[MACE-MPA-0 (machine-learned potential)] In4AlAs3Sb2 in R3m, -1.5% biaxial strain in the (0001) plane: total energy per atom referenced to zero strain = 4.058 meV per atom, mean in-plane stress σ∥ (positive = tensile) = -1.419 GPa
[GGA-PBEsol] cubic trisilicon tetranitride, strained +5.4% in shear between [001] and [110]: static k value = 12.7; vs lab value: unstrained Si3N4 (amorphous): static permittivity = 7 (low-frequency)
[HSE] Al6Si5 in R-3c, biaxially strained by -2.4% in the (0001) plane, cell otherwise fixed (remark: without LO-TO splitting): highest-frequency Γ mode without LO–TO splitting = 473 cm^-1
[GGA-PBEsol] Ca2RhPt3 in R-3m, +4.5% shear strain between [1-100] and [0001]: lowest optical phonon frequency at Γ (imaginary shown as negative) = 77.73 cm^-1